## In-Ga-Zn oxide (amorphous, 1:3:6 metal atomic ratio), O atom (bonded to 2 In and 2 Zn; 3.89 Å from the defect) at an O vacancy (charge 0; the missing O was bonded to 1 Ga and 3 Zn; nearest metals Zn at 1.5 Å, Zn at 1.6 Å, Zn at 1.9 Å, Ga at 2.6 Å and Zn at 3.1 Å)
HSE06 on r2SCAN geometries results
remark: such values missed their lab check; a learned potential made the glass; includes a lasting rearrangement of the glass
NQCC C_Q for ¹⁷O: 2.95 MHz

## hydroxylated β-Ga₂O₃(010) surface (5.8 terminal OH nm⁻², 5.8 bridging OH nm⁻²) after substitution of F for 2.9 OH nm⁻², 1.37 nm^2 surface supercell
HSE06//r2SCAN+rVV10 results
vacuum-level shift ΔE_vac from the unmodified surface, with the slab-interior potential as reference: 0.78 eV

## Mn_2/α-cristobalite SiO₂(101) with 4.9 single Si–OH groups per nm², lowest total energy among the structures sampled, no cluster-surface reaction
r2SCAN+rVV10 results
remark: this method missed its lab check
binding energy per atom relative to isolated adatoms (positive = bound): 0.27 eV
E_detach (one atom to an isolated adatom): 0.55 eV
average binding energy per atom of the supported cluster, free-atom reference (positive = bound): 0.71 eV

## freestanding ZrO₂ membrane with (001) faces and 6 cation layers, derived from the polar oIII polymorph (Pca2_1), polar c axis, 2 NH₃ adsorbed on each surface per 27 Å² cell, surfaces labeled by the as-cut polarization
r2SCAN+rVV10 results
remark: not checked against measurements; the film left that phase as it relaxed, and what it became depends on the search
mean M–(μ_4-O) bond distance on the face with negative bound charge: 2.19 Å
Bader charge averaged over O atoms bound to 4 cations on the face with negative polarization charge: -1.37 e
average M–OH bond length for OH attached to 1 metal center at the P− surface: 2.11 Å
average Bader charge of OH coordinated to 1 cation on the negatively polarized surface: -0.70 e